DFT results

Si₀.₅Ge₀.₅(100) with Si–Ge dimers each carrying OH on the Si and H on the Ge, the OH alternating sides along the row, reaction O-H* + MoO2Cl2 → O-MoOCl2(OH)*, surface cell area 1.22 nm² by r²SCAN+rVV10 (remark: one random arrangement of the alloy) → H–O separation at the saddle point for the bond that forms 1.21 Å, Mo–O separation at the saddle point for the bond that forms 2.21 Å, O–H separation at the saddle point for the bond that breaks 1.24 Å, minimum possible magnitude of the transition state's imaginary frequency 1526 cm-1
adsorbate-free (111) surface of CoSi₂ whose outermost trilayer is Si-Co-Si, reaction [C4H9S]* + Hf(NMe2)4 → NMe2* + [C4H9S]Hf(NMe2)3 (Hf(NMe2)4 = tetrakis(dimethylamido)hafnium) at a full inhibitor layer of butanethiol (bound by BuSH → C4H9S* + H*; 3.6 per nm²), surface cell area 1.10 nm² by r²SCAN+rVV10 (remark: not checked against measurements) → overall reaction energy, separated reactants to separated products 0.64 eV
clean tungsten (110) surface, reaction Hf(NMe2)4 → C8H23HfN4* + H* (by C-H scission; Hf(NMe2)4 = tetrakis(dimethylamido)hafnium) at a full inhibitor layer of diethyl disulfide (bound by Et2S2 → 2 C2H5S*; 2.7 per nm²), less one molecule per cell,, surface cell area 1.48 nm² by r²SCAN+rVV10 (remark: an unconfirmed saddle) → Bader charge of the reacting W atom at the transition state 0.27 e, Bader charge of the reacting C atom at the transition state 0.20 e, Bader charge of the reacting H atom at the transition state -0.21 e
a-SiO₂ slab with 4.1 surface OH per nm², reaction O-[C3H9Si]* + Cu(dmap)2 → O-Cu(dmap)* + [C3H9Si]dmap (Cu(dmap)2 = bis(1-dimethylamino-2-propoxo)copper) at a full inhibitor layer of (dimethylamino)trimethylsilane (bound by SiMe3(NMe2) + H* → SiC3H9* + C2H7N; 2.8 per nm²), surface cell area 1.45 nm² by HSE06-D3(BJ)//r²SCAN+rVV10 (remark: not checked against measurements; an unconfirmed saddle; one patch of a glass that a learned potential made; the slab has a lower form) → E_TS relative to the separated reactants 1.75 eV
NH₂/NH-terminated amorphous Si₃N₄ (4.3 NH₂/nm², 4.3 NH/nm²), reaction Ru(tmm)(CO)3 → Ru(tmm)(CO)2* + CO (Ru(tmm)(CO)3 = tricarbonyl(trimethylenemethane)ruthenium) at a full inhibitor layer of phenol (bound by phenol → C6H5O* + H*; 1.7 per nm²), surface cell area 1.16 nm² by r²SCAN+rVV10 (remark: not checked against measurements; its edge-sharing tetrahedra may be unusually reactive; one patch of a glass that a learned potential made; the slab has a lower form) → reaction energy from the separated reactants to the adsorbed products 0.39 eV, overall reaction energy, separated reactants to separated products 0.49 eV
(110)-oriented silicon terminated with one hydrogen per topmost surface atom, reaction Si-H* + MoCl5 → Si-Cl* + MoHCl4, surface cell area 1.25 nm² by HSE06-D3(BJ)//r²SCAN+rVV10 (remark: not checked against measurements) → reaction energy from the separated reactants to the adsorbed products -0.98 eV, overall reaction energy, separated reactants to separated products -0.36 eV, energy cost of desorbing the volatile by-product 0.62 eV
a-HfO₂ slab with 6.7 surface OH per nm², GaCl3 adsorbed on a full inhibitor layer of aniline (bound by aniline + OH* → C6H6N* + H2O; 4.2 per nm²), less one molecule per cell,, surface cell area 1.19 nm² by transition-state theory on rev-vdW-DF2//r²SCAN+rVV10 (remark: not checked against measurements; one patch of a glass that a learned potential made; with estimated vibrations) → Arrhenius parameter E_a of molecular desorption at 250 °C 1.00 eV, log10[k_des,mol (s⁻¹)] at 150 °C 6.0, log10[k_des,mol (s⁻¹)] at 250 °C 8.3, log10[k_des,mol (s⁻¹)] at 350 °C 9.8
clean TiN (100) facet, reaction MoCl5 → MoCl4* + Cl* at a full inhibitor layer of CF3C2H4SH (bound by CF3C2H4SH → C3H4SF3* + ½ H2; 5.6 per nm²), less one molecule per cell,, supercell area 1.78 nm², p_gas = 10 Pa by transition-state theory on rev-vdW-DF2//r²SCAN+rVV10 (remark: not checked against measurements; a product has no bond to the surface, and might desorb; its electronic state is in doubt; the product can fall back, so it assumes a further step that takes 1 s; with estimated vibrations) → log10 of the net rate per site in s⁻¹ at 250 °C, for this reaction in the absence of competing ones -14.5, log10 of the net rate per site in s⁻¹ at 400 °C, for this reaction in the absence of competing ones -11.9, log10 of the net rate per site in s⁻¹ at 550 °C, for this reaction in the absence of competing ones -11.7
clean rhodium (111) surface, reaction MoO2Cl2 → MoO2Cl* + Cl* at a full inhibitor layer of (dimethylamino)trimethylsilane (bound by SiMe3(NMe2) → SiC5H14N* + ½ H2; 2.0 per nm²), less one molecule per cell,, surface cell area 0.99 nm² by rev-vdW-DF2//r²SCAN+rVV10 (remark: not checked against measurements; its electronic state is in doubt; r2SCAN+rVV10's magnetism here may be an artefact) → reaction energy from the separated reactants to the adsorbed products -2.59 eV
clean ruthenium (0001) surface, reaction [C5H6O2]H* + CoCp2 → [C5H6O2]Co(C5H5)* + CpH (CoCp2 = bis(cyclopentadienyl)cobalt) at a full inhibitor layer of acetylacetone (enol) (bound by Hacac → C5H7O2* + ½ H2; 2.5 per nm²), supercell area 1.57 nm², p_gas = 10 Pa by transition-state theory on optB88-vdW//r²SCAN+rVV10 (remark: not checked against measurements; with estimated vibrations) → log10 of the net rate per site in s⁻¹ at 150 °C, for this reaction in the absence of competing ones -11.8, log10 of the net rate per site in s⁻¹ at 250 °C, for this reaction in the absence of competing ones -9.6, log10 of the net rate per site in s⁻¹ at 350 °C, for this reaction in the absence of competing ones -8.1
clean molybdenum (110) surface, MoO2Cl2 adsorbed on a full inhibitor layer of (dimethylamino)dimethyl(octyl)silane (bound by SiMe2(nOct)(NMe2) → SiC12H28N* + ½ H2; 2.6 per nm²), surface cell area 1.54 nm² by rev-vdW-DF2//r²SCAN+rVV10 (remark: not checked against measurements; the adsorbed precursor is ionized, so this holds only at about one per cell) → adsorption energy for molecular (undissociated) adsorption, negative if favourable -1.14 eV
clean copper (111) surface, reaction C5H9O2* → C4H9* + CO2 at a full inhibitor layer of pivalic acid (bound by tBuCOOH → C5H9O2* + ½ H2; 3.4 per nm²), surface cell area 1.48 nm² by transition-state theory on r²SCAN+rVV10 (remark: this method missed its lab check on layers' densities and losses; faster ways of decomposing weren't searched; with estimated vibrations) → log10 of the net rate per site in s⁻¹ at 150 °C, for this reaction in the absence of competing ones -19.1, log10 of the net rate per site in s⁻¹ at 250 °C, for this reaction in the absence of competing ones -12.9, log10 of the net rate per site in s⁻¹ at 350 °C, for this reaction in the absence of competing ones -8.7, log10 of the net rate per site in s⁻¹ at 450 °C, for this reaction in the absence of competing ones -5.7
bare NiAl(110), reaction BuSH → SH* + C4H9* (BuSH = butanethiol), 0.92 nm² cell, gas at 10 Pa by transition-state theory on rev-vdW-DF2//r²SCAN+rVV10 (remark: this method missed its lab check on sticking probabilities; the product can fall back, so it assumes a further step that takes 1 s; with estimated vibrations) → log10 of the net rate per site in s⁻¹ at 150 °C, for this reaction in the absence of competing ones -4.6, log10 of the net rate per site in s⁻¹ at 250 °C, for this reaction in the absence of competing ones -4.6, log10 of the net rate per site in s⁻¹ at 350 °C, for this reaction in the absence of competing ones -6.0, log10 of the net rate per site in s⁻¹ at 450 °C, for this reaction in the absence of competing ones -7.0
bare Pnma-NiSi(010) (b < a, c), tricarbonyl(2,3-dimethylbutadiene)ruthenium adsorbed, surface cell area 1.13 nm² by rev-vdW-DF2//r²SCAN+rVV10 (remark: not checked against measurements; a lower, reacted state exists; includes a rearrangement of the surface; the slab has a lower form) → adsorption energy for molecular (undissociated) adsorption, negative if favourable -1.77 eV
amorphous MoO3 with 4.1 OH per nm² (a model of molybdenum's native oxide), carrying the product of O-H* + Ru(EtCp)2 → O-Ru(EtCp)* + EtCpH, H2 adsorbed, surface cell area 1.46 nm² by transition-state theory on r²SCAN+rVV10 (remark: not checked against measurements; one patch of a glass that a learned potential made; the reference surface relaxed to a lower form) → Arrhenius parameter E_a of molecular desorption at 250 °C 0.00 eV, log10 of the pre-exponential for desorption of the adsorbed molecule without reaction, in s⁻¹, at 250 °C 12.6, log10[k_des,mol (s⁻¹)] at 150 °C 12.6, log10[k_des,mol (s⁻¹)] at 250 °C 12.6, log10[k_des,mol (s⁻¹)] at 350 °C 12.6, log10[k_des,mol (s⁻¹)] at 450 °C 12.5
bare Co(0001), reaction CoCp(CO)2 → Co(C5H5)(CO)* + CO* (CoCp(CO)2 = dicarbonyl(cyclopentadienyl)cobalt) at a full inhibitor layer of (dimethylamino)trimethylsilane (bound by SiMe3(NMe2) → SiC5H14N* + ½ H2; 2.0 per nm²), less one molecule per cell,, 1.47 nm² cell, gas at 10 Pa by transition-state theory on r²SCAN+rVV10 (remark: not checked against measurements; with estimated vibrations) → Arrhenius activation energy of the reaction from the adsorbed state at 250 °C 0.13 eV, log10 of the pre-exponential factor for the reaction from the adsorbed state in s⁻¹ at 250 °C 13.1, log10 of the first-order rate constant for reaction of the adsorbed species, in s⁻¹, at 250 °C 11.9, log10 of the reverse rate constant in s⁻¹ at 250 °C 8.7, log10(r_fwd / s⁻¹) per site at 250 °C, reverse reaction neglected 4.2
a-Al₂O₃ slab with 7.2 surface OH per nm², reaction C10H23OSi* + H2 → C10H24OSi + H* at a full inhibitor layer of (dimethylamino)dimethyl(octyl)silane (bound by SiMe2(nOct)(NMe2) + H* → SiC10H23* + C2H7N; 2.7 per nm²), surface cell area 1.11 nm² by ωB97M-V//r²SCAN+rVV10 (remark: r2SCAN+rVV10 missed its lab check on layers' densities and losses; one patch of a glass that a learned potential made; the slab has a lower form) → reaction energy from the separated reactants to the adsorbed products 1.51 eV, overall reaction energy, separated reactants to separated products 2.80 eV, energy cost of desorbing the volatile by-product 1.29 eV
wurtzite ZnO(0001) surface hydroxylated with 5.6 OH/nm² at bridging sites, reaction Hf(NMe2)4 → Hf(NMe2)3* + NMe2* (Hf(NMe2)4 = tetrakis(dimethylamido)hafnium) at a full inhibitor layer of butanethiol (bound by BuSH + OH* → C4H9S* + H2O; 5.5 per nm²), surface cell area 1.44 nm² by rev-vdW-DF2//r²SCAN+rVV10 (remark: not checked against measurements; from a constrained structure, not a true saddle; the polar slab has an unscreened field) → E_TS relative to the separated reactants 10.11 eV, activation barrier relative to the adsorbed state 10.60 eV, TS energy on the inhibited surface relative to that on the uninhibited surface, each at its best site 12.62 eV
amorphous WO3 with 4.1 OH per nm² (a model of tungsten's native oxide), carrying the product of O-H* + Mo(cht)(CO)3 → O-Mo(CO)3(cht·H)*, reaction Mo(CO)3(cht·H)* + H2 → Mo(CO)2(cht·H)(H2)* + CO, 1.46 nm² cell, gas at 10 Pa by transition-state theory on HSE06-D3(BJ)//r²SCAN+rVV10 (remark: not checked against measurements; one patch of a glass that a learned potential made; the precursor's own reaction is doubtful; with estimated vibrations) → log10 of the net rate per site in s⁻¹ at 150 °C, for this reaction in the absence of competing ones -11.4, log10 of the net rate per site in s⁻¹ at 250 °C, for this reaction in the absence of competing ones -8.4, log10 of the net rate per site in s⁻¹ at 350 °C, for this reaction in the absence of competing ones -6.3, log10 of the net rate per site in s⁻¹ at 450 °C, for this reaction in the absence of competing ones -4.8
hydroxylated monoclinic ZrO2(-111), with 4.5 bridging OH per nm², carrying the product of Ru(C6H6)(chd) → Ru(C6H6)* + chd, H2 adsorbed, 1.33 nm² cell by transition-state theory on ωB97M-V//r²SCAN+rVV10 (remark: not checked against measurements) → log10[k_des,mol (s⁻¹)] at 150 °C 12.9
clean C54-TiSi₂(001), reaction C2H3O2* + H2O → AcOH + OH* at a full inhibitor layer of acetic acid (bound by AcOH → C2H3O2* + H*; 3.2 per nm²), surface cell area 1.57 nm² by rev-vdW-DF2//r²SCAN+rVV10 (remark: r2SCAN+rVV10 missed its lab check on layers' densities and losses; the slab has a lower form) → E_TS relative to the separated reactants -0.10 eV, reaction energy from the separated reactants to the adsorbed products -0.32 eV, overall reaction energy, separated reactants to separated products 1.01 eV, energy cost of desorbing the volatile by-product 1.33 eV
disordered RuO₂ layer on Ru(0001), with 3.8 OH per nm² (a model of ruthenium's native oxide), HfCl4 adsorbed on a full inhibitor layer of pyridine (bound by pyridine → pyridine*; 1.9 per nm²), surface cell area 1.57 nm² by optB88-vdW//r²SCAN+rVV10 (remark: not checked against measurements; its electronic state is in doubt; one patch of a glass that a learned potential made; the reference layer relaxed to a lower form) → adsorption energy for molecular (undissociated) adsorption, negative if favourable -2.78 eV